substitutional N on an O site near the amorphous HfO₂/amorphous InGaZn₄O₇ interface, 6.5 Å into the amorphous InGaZn4O7 from interface 2, at a site bonded to 1 Ga + 1 In + 2 Zn / DFT-HSE06 (remark: one site in one model; a metastable level; this method missed its lab check; includes rebonding) / E − EV of amorphous InGaZn₄O₇ for the vertical 0 → -1 transition: 2.79 eV / reorganization energy in the final charge state, q = 0 → -1: 1.37 eV / E − EV of amorphous InGaZn₄O₇ for the vertical -1 → 0 transition: 0.43 eV / reorganization energy in the final charge state, q = -1 → 0: 0.98 eV / 1D configuration coordinate offset ΔQ, charge states 0/-1: 9.4 amu^½ Å